RPBE predicts that Cl substituting for W at the (103)[010] symmetric tilt grain boundary in C11b WSi2 (one solute atom per 1.00 nm²) (remark: not checked against measurements) has an energy of the solute at its most stable segregation site minus that on a substitutional site in bulk WSi2 of -1.24 eV.